| crystal | case | method | remark | bond dissociation energy at 0 K [eV] |
|---|---|---|---|---|
| RuOI2 + O channel of gas-phase RuO2I2 dissociation | - | CCSD(T)//ωB97X-D3(BJ) | not checked against measurements; some of this molecule's thresholds have a large triples correction; a ground state's spin is unsure | 4.27 |
| gas-phase dissociation HfMeF3 → HfMeF2 + F | - | r2SCAN-D4//ωB97X-D3(BJ) | not checked against measurements | 7.10 |
| reaction SbCl2(SH)(g) → SbCl2(g) + SH(g) | - | B2GP-PLYP-D3(BJ)//ωB97X-D3(BJ) | not checked against measurements | 2.56 |
| the gas-phase dissociation SiH3(NiPr2) → SiH2(NiPr2) + H | - | B2GP-PLYP-D3(BJ)//ωB97X-D3(BJ) | not checked against measurements | 3.68 |
| GeH3 + I channel of gas-phase GeH3I dissociation | - | ωB97M-V//ωB97X-D3(BJ) | not checked against measurements | 2.74 |
| the gas-phase dissociation OEt → HCHO + CH3 | parent molecule: ethoxyl radical | ωB97M-V//ωB97X-D3(BJ) | not checked against measurements; a structure keeps a stray imaginary mode | 0.61 |
| gas-phase dissociation GaH2(OtBu) → GaH2 + OtBu | - | ωB97M-V//ωB97X-D3(BJ) | not checked against measurements | 4.03 |
| gas-phase dissociation SnH3(NHtBu) → SnH2(NHtBu) + H | - | ωB97M-V//ωB97X-D3(BJ) | not checked against measurements | 3.05 |
| the gas-phase dissociation GeH2(OMe2) → GeH(OMe2) + H | - | ωB97M-V//ωB97X-D3(BJ) | not checked against measurements | 3.00 |
| gas-phase dissociation InMe(nPr) → InMe + nPr | - | CCSD(T)//ωB97X-D3(BJ) | not checked against measurements | 0.90 |
| gas-phase dissociation c-C4HF7 → C4HF6 (SMILES F[C]1C(F)C(F)(F)C1(F)F) + F | parent molecule: heptafluorocyclobutane | ωB97M-V//ωB97X-D3(BJ) | not checked against measurements | 4.93 |
| gas-phase dissociation Ni(iPr-amd) → Ni + iPr-amd | iPr-amd: N,N'-diisopropylacetamidinato | B2GP-PLYP-D3(BJ)//ωB97X-D3(BJ) | not checked against measurements | 3.45 |
| gas-phase dissociation B(vinyl)3 → B(vinyl)2 + C2H3 | - | CCSD(T)//ωB97X-D3(BJ) | not checked against measurements | 4.71 |
| unimolecular gas-phase decomposition of Al(PH3) to Al + PH3 | - | ωB97M-V//ωB97X-D3(BJ) | not checked against measurements | 0.24 |
| reaction P(CF3)2(g) → P(CF3)(g) + CF3(g) | - | B2GP-PLYP-D3(BJ)//ωB97X-D3(BJ) | not checked against measurements | 2.66 |
| gas-phase dissociation Si(NEtMe)(OMe)2 → Si(NEtMe)(OMe) + OCH3 | - | PBE0-D3(BJ)//ωB97X-D3(BJ) | not checked against measurements | 2.70 |